DFT results

| Compound | Space group | System | expt. | Method | Remark | Result |
|---|---|---|---|---|---|---|
| perovskite CdO3V | Pnma | - | - | r²SCAN+U | - | mass density 6.58 g/cm^3; ΔE vs. competing phases 45 meV atom⁻¹ |
| shandite-type Ni3S2Tl2 | - | - | - | r2SCAN meta-GGA | - | E_form -0.34 eV/atom |
| Fe3ReY2 | R-3m | - | - | r2SCAN meta-GGA | - | calculated bandgap 0.00 eV |
| EuPtTiTe5 | Cmmm | - | - | r2SCAN meta-GGA | the magnetic order is undecided | maximum local moment m_max 6.80 μB; μ_0M_s 0.00 T; absolute DOS spin polarization at EF 0.00 %; ferromagnetic stabilization energy relative to the lowest competing magnetic order -3 meV per magnetic atom |
| B8O3S6 | C2 | - | - | r²SCAN+rVV10 | - | magnetic moment per atom 0.00 Bohr magnetons per atom |
| cubic perovskite F3MnRb | - | - | bulk modulus = 68 GPa (cubic perovskite, adiabatic) | r²SCAN+U | - | bulk elastic modulus 69 GPa |
| AsSbSe3 | P31 | (10-13) slab | - | r²SCAN+rVV10 | - | γ_surf 0.32 J/m2 |
| CCu2Se3 | Cmc21 | - | - | r²SCAN+rVV10 | - | magnetic moment per atom 0.00 Bohr magnetons per atom |
| Cu4GaMn | P-3m1 | (0001) slab | - | r2SCAN meta-GGA | - | work function φ 4.52 eV |
| CsPaSe3 | P63/mmc | - | - | HSEsol | - | E_form -1.58 eV/atom |
| As8Ca4Fe8KNa2P4 | P-1 | - | - | r2SCAN meta-GGA | - | mass density 4.50 g/cm^3; cohesive energy (E_coh) 3.79 eV/atom; D(EF) 0.292 per eV per atom |
| orthorhombic perovskite GeMgO3 | - | - | - | r2SCAN meta-GGA | - | magnetic moment per atom 0.00 Bohr magnetons per atom |
| CMgN2 | Pnnm | - | - | r²SCAN+rVV10 | - | shear modulus of elasticity 61 GPa; Young's modulus 152 GPa |
| CK3NaO3SSe | P3 | - | - | r2SCAN meta-GGA | - | magnetic moment per atom 0.00 Bohr magnetons per atom |
| Ti4Ta3Mn | Im-3m | - | - | r2SCAN meta-GGA | - | cell volume per atom 17.1 Å³ per atom |
| Cd3IrO6 | R-3 | - | - | r2SCAN meta-GGA | - | shear modulus of elasticity 32 GPa; Young's modulus 89 GPa |